[LAK on r2SCAN geometries] am-InGaZnO4, O atom (neighbours Ga at 1.97 Å (which has 4 O), Ga at 1.99 Å (4 O), Ga at 2.02 Å (4 O), Zn at 2.20 Å (5 O); 2.43 Å from the defect) at an O vacancy (charge +2; the missing O was bonded to 1 Ga and 2 Zn; nearest metals Zn at 1.9 Å, Ga at 2.1 Å, Zn at 2.6 Å, Zn at 2.8 Å and Zn at 3.3 Å) (remark: such values missed their lab check; a learned potential made the glass; the sign means little, as η is near 1): C_Q(¹⁷O) = -3.02 MHz, electric field gradient asymmetry parameter = 0.96